Simulation summary

Formula	Symmetry	Method	Result
cubic PbCs₄Ge₃Cl₁₂	Im3̄m	r²SCAN+rVV10	EFG tensor eigenvalue Vzz for Cs 1.68 ×10²¹ V/m²; EFG asymmetry parameter η at the Cs site 0.00; magnitude of CQ(Cs) 0.139 MHz; maximum cesium nuclear quadrupole resonance (NQR) frequency 0.030 MHz; EFG tensor eigenvalue Vzz for Pb 0.00 ×10²¹ V/m²; EFG tensor eigenvalue Vzz for Ge -2.07 ×10²¹ V/m²
tetragonal AgPd₆Rh	P4/mmm	r²SCAN	bulk modulus 176 GPa
tetragonal ZnIr₂W	P4/mmm	r²SCAN	number of electrons in occupied 5d states per W atom 4.8; DOS-weighted average of E − EF over occupied W 5d states -3.36 eV; number of electrons in occupied 5d states per Ir atom 8.1; DOS-weighted average of E − EF over occupied Ir 5d states -3.17 eV; number of electrons in occupied 3d states per Zn atom 10; DOS-weighted average of E − EF over occupied Zn 3d states -7.22 eV
MgHfZrCu	P4mm	r²SCAN	mean atoms-in-molecules (AIM) charge on Mg 1.18 e; mean atoms-in-molecules (AIM) charge on Cu -1.64 e